First-principles data

ordered Sn$_{0.5}$Ge$_{0.5}$O$_2$ [Pmn2$_1$, No. 31] (+4.5% [100] uniaxial strain) was studied in GGA-PBEsol, where its hole conductivity effective mass (directional harmonic mean) equals 1.426 m_e and its uniaxial tensile stress (negative in compression) equals 12.33 GPa. Al$_2$Ga$_2$ScN$_5$ [R3m, No. 160] (external pressure of 10 GPa) was studied in DFT-LDA, where its hole conductivity effective mass (directional harmonic mean) equals 0.671 m_e. Cd4SSeTe2 [Pm] was studied in PBE+D3 (remark: doubtful), where its hole conductivity effective mass (directional harmonic mean) equals 0.130 m_e. ordered Sn$_{0.25}$Si$_{0.75}$O$_2$ [C2, No. 5] (using the GeSi$_3$O$_8$ cell parameters) was studied in GGA-PBE, where its hole conductivity effective mass (directional harmonic mean) equals 3.266 m_e. CdSSe4 [Pmn21] was studied in PBE+D3(BJ), where its hole conductivity effective mass (directional harmonic mean) equals 0.394 m_e. SnGeSi2O8 [Pmmm] (+2% biaxial strain in the (001) plane) was studied in GGA-PBEsol, where its hole conductivity effective mass (directional harmonic mean) equals 1.462 m_e, its elastic strain energy equals 14.91 meV atom⁻¹ and its half-trace of the in-plane stress tensor (compression negative) equals 12.67 GPa. Within rev-vdW-DF2, antifluorite Rb$_2$Te (remark: doubtful) is found to have a hole conductivity effective mass (directional harmonic mean) of 2.188 m_e. hexagonal La2O3 [P-3m1] (+2% uniaxial strain along [0001]) was studied in DFT-LDA (remark: doubtful), where its hole conductivity effective mass (directional harmonic mean) equals 1.791 m_e. Within r²SCAN, ordered Mo$_{0.5}$W$_{0.5}$O$_3$ [Amm2, No. 38] (remark: doubtful) is found to have a hole conductivity effective mass (directional harmonic mean) of 1.565 m_e. Within GGA-PBE, Zn$_6$MgO$_7$ [Cm, No. 8] ((001) in-plane biaxial strain of +1.5%, no out-of-plane cell relaxation) is found to have a hole conductivity effective mass (directional harmonic mean) of 0.494 m_e, an elastic strain energy of 4.415 meV atom⁻¹ and a half-trace of the in-plane stress tensor (compression negative) of 3.983 GPa. ordered Zr$_{0.25}$Ti$_{0.75}$O$_2$ [C222, No. 21] (-1.2% equibiaxial strain in (100)) was studied in GFN1-xTB (tight binding) (remark: doubtful), where its hole conductivity effective mass (directional harmonic mean) equals 3.507 m_e. Within GGA-PBEsol, Ga7P6As [Cm] is found to have a hole conductivity effective mass (directional harmonic mean) of 0.192 m_e, a G$_{VRH}$ of 51.62 GPa, a polycrystalline Young's modulus (Hill) of 128.2 GPa, a Poisson's ratio from the Hill-averaged bulk and shear moduli of 0.241 and an estimated Vickers hardness (empirical correlation) of 7.794 GPa. Within GLLB-SC, cubic BaTiO3 [Pm-3m] (+1% uniaxial strain along [110], other dimensions held) (remark: doubtful) is found to have a hole conductivity effective mass (directional harmonic mean) of 1.394 m_e. ordered In$_{0.75}$Ga$_{0.25}$N [Pc, No. 7] was studied in r²SCAN, where its hole conductivity effective mass (directional harmonic mean) equals 0.155 m_e. Within GGA-PBE, SnIn$_2$ZnO$_6$ [R$\bar{3}$, No. 148] (remark: doubtful) is found to have a hole conductivity effective mass (directional harmonic mean) of 1.649 m_e. Within GGA-PBEsol, HfSiC2 [P63mc] is found to have a hole conductivity effective mass (directional harmonic mean) of 0.383 m_e.